Computed values

r²SCAN gives Ca2Ag6Ga3 in No. 189 a silver 4d occupation number per atom of 9.8, a band center ε_4d − EF of occupied Ag states of -5.12 eV, a gallium 4s occupation number per atom of 1.5, a band center ε_4s − EF of occupied Ga states of -6.40 eV, a gallium 4p occupation number per atom of 2.8 and a band center ε_4p − EF of occupied Ga states of -2.37 eV.
r²SCAN predicts that Co6Al5Ge in No. 65 has a density of states at the Fermi energy of 0.23 per eV per atom.
r²SCAN+rVV10 gives Cs2KInI4 in P2/m an electron band mass of 0.61 m_e.
r²SCAN predicts that V6PtAs in No. 200 has an average vanadium spin moment with its induced spin polarisation included of 0.66 μB.
r²SCAN gives Y2ZnSi in No. 11 an Y 4d projected DOS at the Fermi level (states/eV per Y atom) of 0.96, a Zn 3d projected DOS at the Fermi level (states/eV per Zn atom) of 0.013 and a Si 3p projected DOS at the Fermi level (states/eV per Si atom) of 0.13.
r²SCAN gives Hf4Ga2CN in No. 164 an interband ε2 at 0.5 eV of 29, an interband ε2 at 0.75 eV of 24, an interband ε2 at 1 eV of 27, an interband ε2 at 1.25 eV of 23, an interband ε2 at 1.5 eV of 21 and an interband ε2 at 2 eV of 19.
r²SCAN gives Sr3Cu2Zn4 in No. 12 an interband ε2 at 3 eV of 5.6 and an interband ε2 at 5 eV of 2.9.
r²SCAN+rVV10 gives AuSb2Te in No. 166 a mean net atomic charge of Au from Bader analysis of -0.68 e, a mean net atomic charge of Sb from Bader analysis of 0.48 e and a mean net atomic charge of Te from Bader analysis of -0.28 e.
r²SCAN predicts that BaAlGe in P213 has a nearest-neighbour Al–Ge distance of 2.56 Å and a nearest-neighbour Ba–Ge distance of 3.42 Å.
r²SCAN gives Ti3Ni2Pd in P4/mmm a shear modulus μ of 55.6 GPa, a Young's modulus E of 149 GPa, a Poisson's coefficient ν of 0.34, a ρ of 7.17 g cm⁻³, a bulk modulus of 157 GPa and a universal anisotropic index of 0.08.
r²SCAN gives Rb3K(O2)4 in I-42m an average Bader volume of Rb of 27.6 Å³, an average Bader volume of K of 21.1 Å³ and an average Bader volume of O of 17.8 Å³.
r²SCAN+rVV10 gives CaNbRh in No. 129 a stiffness coefficient c11 of 164 GPa, a stiffness coefficient c12 of 38.1 GPa, a stiffness coefficient c13 of 36.1 GPa, a stiffness coefficient c33 of 121 GPa, a stiffness coefficient c44 of 15.1 GPa and a stiffness coefficient c66 of 41.8 GPa.
r²SCAN+U predicts that LuMnO3 in Pnma has a nearest-neighbour Mn–O distance of 1.91 Å and a nearest-neighbour Lu–O distance of 2.19 Å.
r²SCAN predicts that Sc5HfIn6 in Immm has a Sc 3d projected DOS at the Fermi level (states/eV per Sc atom) of 0.79, a Hf 5d projected DOS at the Fermi level (states/eV per Hf atom) of 0.68, an In 5s projected DOS at the Fermi level (states/eV per In atom) of 0.029 and an In 5p projected DOS at the Fermi level (states/eV per In atom) of 0.18.
r²SCAN+SOC predicts that K3Sb4O10(BO3) in No. 2 has a hole-band spin splitting of 0.00 meV, a valence-band spin-splitting coefficient α of 0.00 eV Å, a CB spin splitting of 0.00 meV and a conduction-band spin-splitting coefficient α of 0.00 eV Å.
r²SCAN+rVV10 gives Ba3SrPtBi2 in No. 71 a mean net atomic charge of Ba from Bader analysis of 1.28 e, a mean net atomic charge of Sr from Bader analysis of 1.35 e, a mean net atomic charge of Pt from Bader analysis of -1.47 e and a mean net atomic charge of Bi from Bader analysis of -1.86 e.
r²SCAN gives Rb2Zn5P4 in No. 63 a formation enthalpy of -0.44 eV atom⁻¹.
r²SCAN predicts that ScMnSb2 in No. 129 has a worst-axis ρ0λ of 209 ×10⁻¹⁶ Ω m².
r²SCAN+SOC gives NiRhPd in No. 107 a magnetocrystalline anisotropy coefficient of 1.58 MJ/m³, a magnetic anisotropy ΔE of 0.20 meV per magnetic atom, an anisotropy field Ba of 6.3 T, a hardness parameter κ of 2.23, a theoretical (BH)_max of 79 kJ/m³ and a μ₀M_spin of 0.63 T.
r²SCAN predicts that Sr3Ge2 in No. 127 has a stiffness coefficient c11 of 61.4 GPa, a stiffness coefficient c12 of 13.4 GPa, a stiffness coefficient c13 of 28.5 GPa, a stiffness coefficient c33 of 34.5 GPa, a stiffness coefficient c44 of 19.6 GPa and a stiffness coefficient c66 of 29.9 GPa.
r²SCAN+U predicts that Rb3Pb2MnF9 in P-3m1 has a convex hull distance ΔE_hull of 46 meV/atom, a ρ of 5.10 g cm⁻³ and an energy of formation including the spin-orbit interaction of -2.733 eV atom⁻¹.
r²SCAN gives NbPSe in No. 71 a free-carrier plasma frequency of 2.95 eV, an rms Fermi velocity ⟨v_F²⟩^(1/2) of 4.13 ×10⁵ m/s, a ρλ of 24.4 ×10⁻¹⁶ Ω m², a lowest Drude plasma frequency of 2.19 eV, a maximum Drude plasma frequency of 3.37 eV and a ρλ product along the best axis of 19.7 ×10⁻¹⁶ Ω m².
r²SCAN+SOC gives Li4AlRh3O8 in No. 166 a r²SCAN energy gap with spin-orbit interaction of 1.85 eV.
r²SCAN predicts that Pd6Sn2Se in No. 189 has a palladium 4d occupation number per atom of 9.3, a band center ε_4d − EF of occupied Pd states of -3.12 eV, a tin 5s occupation number per atom of 1.4, a band center ε_5s − EF of occupied Sn states of -8.30 eV, a tin 5p occupation number per atom of 2.6 and a band center ε_5p − EF of occupied Sn states of -4.14 eV.